Crystal & Symmetry & Method & Remark & Formation energy [eV per atom] \\
\hline
CrMn2Ru & Fm-3m & r²SCAN & - & 0.3 \\
InGaV2O8 & C2/m & rVV10 & doubtful: it includes the strain energy of another functional's geometry & -2.2 \\
InGa6P7 & Imm2 & PBEsol & - & -0.4 \\
InPdCoSc & F$\bar{4}$3m & MACE-MPA-0 (machine-learned potential) & - & -0.5 \\
SnBa$_2$F$_6$ & Immm & WC & - & -3.4 \\
Al$_3$Ca$_2$Ge & P$\bar{6}$m2 & HSE06 & doubtful: it includes the strain energy of another functional's geometry & -0.3 \\
ZnAu$_2$Sr$_2$Si$_5$ & Amm2 & vdW-DF & - & -0.3 \\
SrSe$_3$ & Pc & r²SCAN & - & -1.1 \\
NaFr$_2$H$_3$ & I4/mmm & LDA+SOC & - & -0.2 \\
ordered Lu$_2$Te$_{0.5}$S$_{2.5}$ & Pm & vdW-DF2 & - & -2.0 \\
BiAg$_5$Ba$_2$Se$_3$S$_3$ & Cm & rev-vdW-DF2 & doubtful: it includes the strain energy of another functional's geometry & -0.8 \\
Cd4SSe3 & R3m & LDA & - & -0.6 \\
Fe$_5$V$_3$ & R32 & PET-OMat-S (machine-learned potential) & - & -0.1 \\
Pt$_8$CuCo & Cmmm & r²SCAN & - & -0.1 \\
WVB$_4$ & Immm & PET-OMat-S (machine-learned potential) & - & -0.4 \\
Pd2RhAl3 & P-3m1 & TM & - & -0.9 \\